Calculated properties

formula  space group  method  bulk elastic modulus [GPa]
tetragonal ZrSnBa2O6  #123  PBEsol+U  158